{"compound": "PdTiTe4", "space_group": "No. 10", "method": "rVV10", "⟨d_NN⟩ (Pd site, 6-fold coordination) [Å]": 2.777}
{"compound": "Pd2PtTiSi4", "space_group": "No. 6", "method": "PBEsol", "⟨d_NN⟩ (Pd site, 6-fold coordination) [Å]": 2.538}
{"compound": "PdWS2Se2", "space_group": "P2/m", "method": "rev-vdW-DF2", "⟨d_NN⟩ (Pd site, 6-fold coordination) [Å]": 2.532}